Computed values

| Compound | Space group | Case | Theory | Remark | Result |
|---|---|---|---|---|---|
| HfO$_{4}$Zr | Pc | ($\mathrm{Al_{Zr}}$–$\mathrm{H_{i}}$) defect complex, spin state with total moment 1 μB for defect charge -1 and 0 μB for defect charge -2, metastable form of the defect at charge -2 | r²SCAN + one-dimensional multiphonon theory with HSE06 coupling | one charge is never the lowest (negative U); one charge would lose its carrier to a band; such values missed their lab check badly, and real capture can be far faster | electron trapping cross-section at 300 K, direct multiphonon mechanism, trap charge -1 before capture 2.7e-21 cm² |
| a-In$_{2}$O$_{3}$ | - | O atom (bonded to 3 In at 2.07 to 2.20 Å), pristine structure from quench run 7 | r2SCAN meta-GGA | such values missed their lab check; a learned potential made the glass | oxygen-17 quadrupolar coupling C_Q 3.74 MHz; η (EFG) 0.87 |
| reaction HCl* → Cl* + H* on Ru/Si-terminated CsCl-type RuSi(110) precovered with 3.1 Cl per nm² | - | in-plane cell area 0.97 nm² | rev-vdW-DF2 | this method missed its lab check on clean surfaces' barriers | E$_{a}$ of the reverse step, with the products adsorbed apart as the reference 0.99 eV; transition-state energy relative to that on the clean surface, both referenced to the gas phase 0.00 eV |
| the reaction SiH2Cl2* → SiHCl2* + H* on Si-terminated TaSi2(10-12) precovered with 6.5 I per nm² | - | 1.53 nm² cell | harmonic transition-state theory on r²SCAN+rVV10//rev-vdW-DF2 | the same calculation in rev-vdW-DF2 missed its lab check on clean surfaces' barriers; the barrier may be too high, as the path starts above the reactants' lowest state; the layer rearranges into a higher form than its reference, and a lower one may exist; the search may have missed a lower arrangement of the layer | log10 of the reactive sticking coefficient at 300 °C, neglecting site blocking by the layer -26.1 |
| β-Ga$_{2}$O$_{3}$(010), hydroxylated, terminal OH 5.8 nm⁻², bridging OH 5.8 nm⁻² | - | reaction O-GaCl2* + H2O → O-GaCl(OH)* + HCl (co-reactant's ligand exchange; following O-H* + GaCl3 → O-GaCl2* + HCl; the grafted Ga is bonded to one O and two OH of the surface), A = 1.37 nm² per surface cell | transition-state theory on r²SCAN+rVV10 | this method missed its lab check on barriers; the barrier may be largely the molecule's release from another site; the saddle may be that of another motion | log10 of the gas-surface reaction rate in s⁻¹ per free site at a reactant gas pressure of 1 Torr and 200 °C -2.6; log10 of the gas-surface reaction rate in s⁻¹ per free site at a reactant gas pressure of 1 Torr and 300 °C -1.9; log10 of the gas-surface reaction rate in s⁻¹ per free site at a reactant gas pressure of 1 Torr and 400 °C -1.5; lg(k/s⁻¹), adsorbed state → TS, at 100 °C -4.4; lg(k/s⁻¹), adsorbed state → TS, at 200 °C -0.9; lg(k/s⁻¹), adsorbed state → TS, at 300 °C 1.3 |
| Si(100)-(2×1):H with one H bonded to each Si of every dimer | - | band of the Hf-O stretch of O bonded to C and Hf (mixed with the O-C stretch of CH3 bonded to O; 2 modes per cell) at the reacting site after the step Si-H* + Hf(OMe)4 → Si-Hf(OMe)3* + MeOH, in-plane cell area of 1.2 nm² | r²SCAN+rVV10 | the product may have lower forms | d$_{avg}$ of the bonds involved in the stretching mode 1.904 Å; Cartesian IFC between the bonded atoms in the bond direction 25.7 eV/Å²; relative weight of the specified vibration in the band 78 % |
| reaction Co(tmeda)Cl2* → Co(tmeda)Cl* + Cl* on Co/Si-terminated CoSi(100) precovered with 14.1 Si per nm² | - | 1.56 nm² cell, tmeda: tetramethylethylenediamine | rev-vdW-DF2 | this method missed its lab check on clean surfaces' barriers; the surface itself rearranges; an adsorbed state may be short-lived | activation energy (E$_{a}$) relative to the adsorbed reactant state 0.14 eV |
| cleavage of SiH$_{3}$CH$_{3}$* into SiH$_{2}$CH$_{3}$* + H* on a tetragonal MoSi$_{2}$(112) slab terminated by Si and pre-covered by 4.0 N(CH$_{3}$)$_{2}$ per nm² | - | in-plane cell area 1.24 nm² | rev-vdW-DF2 | not checked against measurements | reaction energy with each species adsorbed separately -0.34 eV |